First-principles data

With r²SCAN, we obtain for a complex of F on the N site and Cd on the Ga site in hexagonal GaN (q = +1) a mean Bader charge on 2 Ga atoms at 3.9 Å from the defect centre of 1.62 e, a mean Bader charge on 2 N atoms at 4.0 Å from the defect centre of -1.60 e and a mean Bader charge on 2 Ga atoms at 4.1 Å from the defect centre of 1.62 e.
Calculations on a complex of O on the P site and Mg on the Ga site in zinc-blende GaP [F-43m, cubic] (q = -2) with r²SCAN yield a Bader partial charge q on one gallium atom lying 4.1 Å from the defect center of 0.78 e, a Bader partial charge q on one gallium atom lying 4.4 Å from the defect center of 0.79 e, a mean Bader charge on 4 P atoms at 4.4 Å from the defect centre of -0.81 e and a mean Bader charge on 2 Ga atoms at 4.5 Å from the defect centre of 0.78 e.
With r²SCAN, we obtain for Ga diffusion by exchange with a vacancy in cubic Mo3Si [Pm-3n, cubic] (substitutional on the Mo site, paired with V_Mo) a QTAIM (Bader) net atomic charge of Ga at the saddle point of -0.12 e, a local magnetic moment on Ga in the transition state of 0 μ_B, a relaxation volume at the saddle point of -3.1 Å3, a shortest Ga–Mo separation in the transition-state geometry of 2.47 Å and a shortest Ga–Si separation in the transition-state geometry of 2.54 Å.
With r²SCAN, we obtain for a H interstitial defect in cubic GaSb (q = +1) a Bader partial charge q on one gallium atom lying 4.6 Å from the defect center of 0.32 e.
Calculations on a surface Ga atom (bonded to 3 O, and to N of the adsorbate; 2.6 Å below the adsorbate-free surface's top heavy atom) beside the adsorbed product of the step Hf(NMe2)3* → Hf(NMe2)2* + NMe2* (earlier: Hf(NMe2)4 dissociates at its bond to NMe2) on bare amorphous InGaZnO4 (coverage 0.86 per nm²) with r2SCAN on r2SCAN+rVV10 geometries (remark: one small patch, and a learned potential made the glass; the product may have lower forms) yield a net Bader charge of the gallium atom in the ground state of 1.82 e and a final-state Bader charge of Ga, including the core-hole charge of 2.19 e.
Calculations on gallium interstitial in amorphous Ru37Ta37N26 (atom relaxed after insertion at the largest voids, unweighted mean over sites) with r²SCAN (remark: a learned potential made the glass) yield a Bader charge of Ga at the transition state of the easiest hop of -0.02 e, a Bader atomic volume of Ga at the saddle point of the lowest-barrier jump of 14.4 Å3, a magnetic moment of Ga at the easiest hop's saddle of 0 μ_B and a shortest interatomic distance to Ga at the saddle point of the minimum-barrier jump of 2.25 Å.
With r²SCAN, we obtain for Ga diffusion by exchange with a vacancy in trigonal Ni2Al3 [P-3m1, trigonal] (substitutional on the Al site, paired with V_Al) a net atomic charge of Ga from Bader analysis, lowest-energy state of -0.03 e, a magnetic moment of Ga in the lowest-energy state of 0 μ_B, a defect relaxation volume in the ground state of -5.1 Å3, a d_min(Ga-Ni) in the lowest-energy configuration of 2.42 Å and a d_min(Ga-Al) in the lowest-energy configuration of 2.70 Å.
Calculations on a complex of a Ga-on-As antisite and an As-on-Ga antisite in zinc-blende GaAs [F-43m, cubic] (charge 0, atom: Ga with 3 Ga at 2.38 to 2.39 Å and 1 As at 2.49 Å, part of the defect) with r²SCAN yield a net Bader charge on Ga in the ground state of 0.08 e and a change in Ga Bader charge relative to the perfect crystal of -0.59 e.
With r²SCAN, we obtain for Ga migration by the vacancy mechanism in TaC [Fm-3m] (on C's site, paired with a vacancy of C) a QTAIM (Bader) net atomic charge of Ga at the saddle point of -0.62 e, a local magnetic moment on Ga in the transition state of 0 μ_B, a relaxation volume at the saddle point of 14.1 Å3, a shortest Ga–Ta separation in the transition-state geometry of 2.21 Å and a shortest Ga–C separation in the transition-state geometry of 2.72 Å.
With r²SCAN, we obtain for a complex of an O vacancy defect and Be on the Ga site in monoclinic Ga2O3 (charge -1, on the O site with 3 Ga at 1.84 to 1.94 Å and the Ga site with 6 O at 1.94 to 2.07 Å, atom: Ga with 3 O at 1.90 to 1.95 Å and 1 Ga at 2.43 Å, 1.6 Å from the defect) (remark: the vacancy's electrons may be shared out unevenly) a net Bader charge on Ga in the ground state of 1.31 e and a change in Ga Bader charge relative to the perfect crystal of -0.60 e.